First-principles data

thermal ALD cycle Rh(CH2CHCH2)3 / purge / O2 / purge for Rh on Rh(211), doses: 10 Pa for 2 s then 100 Pa for 10 s, with 5 s purges by a mean-field microkinetic model on rev-vdW-DF2 (worse than guessing on published processes) (remark: this model missed its lab check; every site acts as a step edge in the model; the precursor already loosens a ligand as it lands; the model has no sink for the precursor's carbon, so any that stays limits growth; saturation is unsure, as dense layers rebuild the surface; the precursor may go on decomposing, so the real window may end far lower; the film may be impure) -> minimum ALD-window substrate temperature (50–400 °C scanned) 275 °C
ruthenium thermal ALD on the Ru(0001) surface with alternating exposures to Ru(C6H6)(trimethylenemethane) and H2O, doses: 10 Pa for 2 s then 100 Pa for 10 s, with 5 s purges, tmm: trimethylenemethane by a mean-field microkinetic model on r2SCAN+rVV10//rev-vdW-DF2 (worse than guessing on published processes) (remark: this model missed its lab check; the model has no sink for the precursor's carbon, so any that stays limits growth) -> minimum ALD-window substrate temperature (50–400 °C scanned) 325 °C